Simulation summary

| formula | symmetry | case | functional | remark | result |
|---|---|---|---|---|---|
| NaSeAsS | Cc | Mg incorporated on the Na sublattice (MgNa), 1 in 8 | DFT (LDA) | doubtful | calculated largest energy gap near the Fermi level 0.613 eV |
| AlAuS2(010) surface | P2/c | 10.6 Å film | r²SCAN+rVV10 | - | specific surface energy 0.48 J/m^2 |
| AlLa2Si | Pmc21 | As incorporated on the Si sublattice (AsSi), 1 in 8 | DFT-r2SCAN | - | lattice parameter along the a axis 4.156 Å; lattice constant b 6.152 Å; c-axis length 8.623 Å; average distance from the dopant site to its 2 nearest neighbors 2.668 Å; relative variation of the volume per atom -0.111 % |
| Sr2V2O7 | C2/m | (110) surface, 17.6 Å film | DFT-PBEsol | - | ionization energy 6.30 eV |
| Y2Ir3Ga | R-3m | neutral Ir-on-Y antisite, 48-atom cell | DFT-r2SCAN | - | mean outward relaxation of the nearest neighbours around the defect -0.066 Å; largest atomic shift in the host crystal 0.323 Å |
| strontium tungsten oxide | - | (010) slab, about 12 Å thick (on the ordered crystal's own axes), with Se for the outermost O | HISS | - | calculated direct gap Eg,dir 2.414 eV |
| potassium dititanate | C2/m | - | DFT-HSE06 | - | formation energy per atom -2.79 eV per atom |
| InCuAgY | F-43m | - | DFT-PBEsol | - | average volume per atom 19.0 Å3/atom |
| BaCa3Al8 | Cm | - | DFT-r2SCAN | - | N(E) within ~0.4 eV of EF 0.475 states/eV per atom |
| W2MoSiC4 | P3m1 | B substituting for C (next to 3 Mo and 1 W), 1 in 16 | v2-sregTM | - | N(E) within ~0.4 eV of EF 0.472 states/eV per atom |
| Ga3AlCu8Y2 | P-4m2 | - | DFT-r2SCAN | doubtful | k at 589 nm 3.005 |
| MoW2Ta(110) surface | F-43m | 11.2 Å film | DFT-HSE06 | - | N(E) within ~0.2 eV of EF 0.493 states/eV per atom |